{"compound": "B2CoNi", "space_group": "Amm2", "method": "PBEsol", "density of states within about 0.2 eV of the Fermi energy [states/eV per atom]": 0.513, "average electron speed at the Fermi level [10⁵ m/s]": 3.380}
{"compound": "(110) Nb surface", "space_group": "Im-3m", "system": "4.6 Å slab", "method": "PBEsol", "density of states within about 0.2 eV of the Fermi energy [states/eV per atom]": 1.331}
{"compound": "(010) CN4Ti5 surface", "space_group": "Immm", "system": "8.5 Å slab", "method": "r²SCAN", "density of states within about 0.2 eV of the Fermi energy [states/eV per atom]": 0.361}
{"compound": "CoNiB", "space_group": "Ima2", "system": "(010) surface, 9.9 Å film", "method": "PBE", "remark": "doubtful: the run may have ended in a false, metastable or unconverged electronic or spin state", "density of states within about 0.2 eV of the Fermi energy [states/eV per atom]": 0.963, "spin polarisation of the electronic states near the Fermi level [%]": -19.65, "highest spin magnetic moment among all atomic sites [Bohr magnetons]": 1.392}
{"compound": "B2Ta", "system": "film, in (11-20) orientation,, with a thickness of about 9 Å", "method": "LDA", "density of states within about 0.2 eV of the Fermi energy [states/eV per atom]": 0.283}
{"compound": "(0001) hcp Fe surface", "space_group": "P63/mmc", "system": "9.6 Å slab", "method": "PBEsol", "remark": "doubtful", "density of states within about 0.2 eV of the Fermi energy [states/eV per atom]": 1.676}
{"compound": "(111) fcc Cu surface", "system": "16.5 Å slab", "method": "PBEsol", "density of states within about 0.2 eV of the Fermi energy [states/eV per atom]": 0.309}
{"compound": "(11-20) LiNiSSe surface", "space_group": "P3m1", "system": "6.9 Å slab", "method": "PBE+rVV10L", "density of states within about 0.2 eV of the Fermi energy [states/eV per atom]": 0.523}
{"compound": "rock-salt ZrN", "space_group": "Fm-3m", "method": "r²SCAN", "density of states within about 0.2 eV of the Fermi energy [states/eV per atom]": 0.324, "average electron speed at the Fermi level [10⁵ m/s]": 10.46}
{"compound": "TiSnSe2Te2", "space_group": "Pm", "system": "sheet, 1 layer", "method": "rev-vdW-DF2", "density of states within about 0.2 eV of the Fermi energy [states/eV per atom]": 0.419}
{"compound": "MoReS4", "space_group": "Pm", "system": "nanosheet, 2-layer slab", "method": "r²SCAN+D3(BJ)-ATM", "density of states within about 0.2 eV of the Fermi energy [states/eV per atom]": 0.511}
{"compound": "CuIrNi2", "space_group": "Pmmm", "method": "optB86b-vdW", "density of states within about 0.2 eV of the Fermi energy [states/eV per atom]": 1.476, "average electron speed at the Fermi level [10⁵ m/s]": 1.955, "spin polarisation of the electronic states near the Fermi level [%]": -2.85, "highest spin magnetic moment among all atomic sites [Bohr magnetons]": 0.095}